Within DFT (PBEsol), Mg3BN3 [P63/mmc] (-1.5% biaxial strain in the (0001) plane) is found to have a lowest optical phonon frequency at Γ (imaginary shown as negative) of 49.60 cm-1. Within HSE06 hybrid DFT, KCaScF6 [No. 174] is found to have a θD^el of 463.3 K. Experiment gives Cu2Sb (P4/nmm) a band gap of 0 eV (a metal, no gap). Cu2Sb (dicopper antimonide) [No. 225] was studied in HSEsol, where its computed Eg equals 0.00 eV. Within GFN1-xTB (tight binding), SiGe [P3m1] is found to have a lowest optical phonon frequency at Γ (imaginary shown as negative) of 56.80 cm-1.